Be3Mn [P-4m2, #115] was studied in DFT (r2SCAN), where its compression modulus equals 115 GPa.
Within DFT (r2SCAN), Ti3MgLi2Sb2Te3 [P63mc, #186] is found to have a compression modulus of 43 GPa.
PbI2 [Fm-3m, #225] was studied in DFT (r2SCAN), where its compression modulus equals 28 GPa. Experimentally, PbI2 (CdI2 type, P-3m1) has a bulk modulus of 14.71 GPa (298 K, isothermal, Hill average from single-crystal constants, Brillouin scattering).
SnPb2CaTe4 [P4/mmm, #123] was studied in r²SCAN+rVV10, where its compression modulus equals 45 GPa.